Q: What does PBE give for rhombohedral AsGePZn (space group R3m) (+2% equibiaxial strain in (0001))?
A: The lattice constant a is 4.071 Å, the lattice constant c is 19.16 Å, the density is 4.418 g/cm³, the mean distance to the nearest neighbour is 2.423 Å, the shortest distance from As to its first shell of neighbours is 2.419 Å and the longest distance from As to its first shell of neighbours is 2.430 Å.